Calculated properties

[r2SCAN+D3(BJ)-ATM] HfSn3S8 (space group P-3m1): HfS2–SnS2 mixing energy (P-3m1 endmembers as reference) = 47.92 meV per atom